Q: What does the study of adsorption in BEEF-vdW (on RPBE's structures) give for the NiCaSi(101) surface [No. 62] (slab: large)?
A: The BEEF-vdW ensemble uncertainty in the C adsorption energy is 0.23 eV, the BEEF-vdW ensemble uncertainty in the O adsorption energy is 0.37 eV and the spread of the difference between the C* and O* binding energies across the BEEF-vdW ensemble is 0.34 eV.